PBEsol run on Al2B2N3P in Pmm2 (remark: doubtful) finished: hole mass (harmonic mean over directions) = 0.947 m_e
PBEsol run on strontium aluminum niobate in P4/mmm, +0.75% axial strain in the [100] direction (remark: doubtful) finished: hole mass (harmonic mean over directions) = 1.363 m_e
PBEsol+D3(BJ) run on AlAs3Ga2 in P63mc finished: hole mass (harmonic mean over directions) = 0.158 m_e
LDA run on B3N2P in Cm, -1.2% axial strain in the [010] direction (remark: doubtful) finished: hole mass (harmonic mean over directions) = 0.420 m_e
LDA run on Ge3Si2 in R3m, ε_biax = -1.6% in the (0001) plane finished: hole mass (harmonic mean over directions) = 0.089 m_e
r2SCAN run on Li2AgSbBr6 in Fm-3m finished: hole mass (harmonic mean over directions) = 0.316 m_e
vdW-DF run on O6ScSr2Ta in Amm2, +5.4% [001]/[100] shear strain (remark: doubtful) finished: hole mass (harmonic mean over directions) = 1.488 m_e
PBE run on Ge2PtS3Se3, sheet, on the lattice of Sn2PtS3Se3 finished: hole mass (harmonic mean over directions) = 0.485 m_e
WC run on SrPbTi2O6 in P4/mmm (remark: doubtful) finished: hole mass (harmonic mean over directions) = 1.458 m_e
PBEsol run on In2N7Sc3Y2 in R3m, ε_biax = +0.5% in the (0001) plane finished: hole mass (harmonic mean over directions) = 0.423 m_e, energy relative to the unstrained cell = 0.727 meV/atom, mean in-plane stress, positive in tension = 2.057 GPa
rev-vdW-DF2 run on MoSe8W3 in Pmm2, under biaxial strain of +3% in the (010) plane, other dimensions fixed finished: hole mass (harmonic mean over directions) = 0.830 m_e, energy relative to the unstrained cell = 24.04 meV/atom, mean in-plane stress, positive in tension = 5.992 GPa
PBE run on MgO5Zn4 in R3m finished: hole mass (harmonic mean over directions) = 0.552 m_e
GLLB-SC run on CdS2SeZn2 in Imm2 finished: hole mass (harmonic mean over directions) = 0.415 m_e
r2SCAN run on Mo3O12W, 2D sheet, biaxially strained in plane by -2% finished: hole mass (harmonic mean over directions) = 1.140 m_e, mean in-plane stress, positive in tension = -4.660 N/m
revPBE+D3(BJ) run on BBe2F2NaO3 in R32 (remark: doubtful) finished: hole mass (harmonic mean over directions) = 2.531 m_e
PBEsol run on Cr3KO8 in C2/m, under uniaxial strain of +2% in the [001] direction, other dimensions fixed (remark: doubtful: the gap is so narrow that the bands may be inverted) finished: hole mass (harmonic mean over directions) = 2.405 m_e
LDA run on aluminium phosphate in I-4 (remark: doubtful) finished: hole mass (harmonic mean over directions) = 7.008 m_e
PBE run on MoO12W3 in Pmm2, -2.4% axial strain in the [010] direction (remark: doubtful) finished: hole mass (harmonic mean over directions) = 1.663 m_e
PBEsol run on CuPt-ordered InAlP2 in R3m, -3.6% biaxial strain in the (0001) plane, other dimensions held finished: hole mass (harmonic mean over directions) = 0.272 m_e, energy relative to the unstrained cell = 36.80 meV/atom, mean in-plane stress, positive in tension = -7.690 GPa
PBEsol run on InN6Sc2Y3 in Pm, +3.6% [100]/[010] shear strain finished: hole mass (harmonic mean over directions) = 0.428 m_e, energy relative to the unstrained cell = 6.544 meV/atom, shear stress = 4.471 GPa
rVV10 run on GeO2Zn in P21/m, same cell size and shape as SnZnO2 (remark: doubtful) finished: hole mass (harmonic mean over directions) = 0.686 m_e
mBJ run on Al2BInN4 in Pm finished: hole mass (harmonic mean over directions) = 0.824 m_e
PBE run on SiGe3N4O2 in P1 (remark: doubtful) finished: hole mass (harmonic mean over directions) = 2.658 m_e
PBEsol+U run on zinc aluminate spinel in Fd-3m, ε_biax = -2.4% in the (001) plane finished: hole mass (harmonic mean over directions) = 1.212 m_e
r2SCAN run on AgH2Li in Pmn21 finished: hole mass (harmonic mean over directions) = 0.407 m_e
PBE run on O6Pb2SnTi in Amm2 finished: hole mass (harmonic mean over directions) = 0.626 m_e
PBEsol run on BaHfO6SrTi in Pmmm, -1.5% axial strain in the [001] direction finished: hole mass (harmonic mean over directions) = 1.212 m_e, energy relative to the unstrained cell = 2.612 meV/atom, uniaxial stress, positive in tension = -4.345 GPa
rev-vdW-DF2 run on S3Se5Sn4 in Cm finished: hole mass (harmonic mean over directions) = 0.823 m_e
PBEsol run on O6Pb2SbSc in P4/mmm, -1% axial strain in the [110] direction finished: hole mass (harmonic mean over directions) = 0.552 m_e, energy relative to the unstrained cell = 1.155 meV/atom, uniaxial stress, positive in tension = -2.568 GPa
PBEsol run on PZT 50/50 in Pmm2, initial symmetry Pmm2 (remark: doubtful) finished: hole mass (harmonic mean over directions) = 0.516 m_e
PBEsol run on Ag2Li2SeTe in P4mm (remark: doubtful: the gap is so narrow that the bands may be inverted) finished: hole mass (harmonic mean over directions) = 0.137 m_e
PBEsol run on In4STe5 in Cm (remark: doubtful) finished: hole mass (harmonic mean over directions) = 0.536 m_e